Calculated properties

Q: What does DFT-r2SCAN give for PtZn3 (space group Pm-3n)?
A: The mass per unit volume is 11.30 g/cm3, the energy relative to the most stable decomposition products is 11 meV atom⁻¹, the E_coh is 2.95 eV atom⁻¹ and the density of states at the Fermi level is 0.20 per eV per atom.

Task: estimate the r2SCAN+rVV10 result for the (110) surface of K5Tl3O (space group Immm).
Answer: specific surface energy 0.3 J/m²

Task: estimate the r2SCAN+U result for Co2Mn3O9 (space group P-1).
Answer: rigidity modulus 134 GPa and Young's modulus of elasticity 332 GPa

Q: What does DFT-r2SCAN give for a (100)-oriented Cs2NaGaF6 surface (space group Fm-3m)?
A: The specific surface energy is 0.4 J/m².